Q: What does r2SCAN give for monoclinic Nd2Fe2Si2C (C2/m, No. 12)?
A: The bulk modulus is 92 GPa.

Q: What does r2SCAN give for orthorhombic AgGeS2 (Pmn21, No. 31)?
A: The bulk modulus is 48 GPa.

Q: What does r²SCAN+rVV10 give for triclinic C12H12Br2N2Zn (P-1, No. 2)?
A: The bulk modulus is 15 GPa.

Task: estimate the r2SCAN result for orthorhombic Mg2ZrIn3 (Cmmm, No. 65).
Answer: bulk modulus 69 GPa